compound & space group & functional & result \\
\hline
NbGe2O6 & P-31m & MACE-MPA-0 (machine-learned potential) & compression modulus 187 GPa \\
tetragonal WPtNi6 & P4/mmm & HSE06 & heat of formation 0.1 eV/atom \\
tetragonal Ni3Bi & I4/mmm & PBEsol & density of states N(E) averaged over approximately EF ± 0.2 eV 0.872 states/eV per atom; average vF 3.328 10⁵ m/s; Voigt–Reuss–Hill shear modulus 39.23 GPa; Young's modulus E in the Hill approximation 108.9 GPa; second-order elastic constant C11 213.6 GPa; second-order elastic constant C12 134.4 GPa \\
cubic InAlTe3 & Pm-3m & SevenNet-0 (machine-learned potential) & heat of formation 0.0 eV/atom \\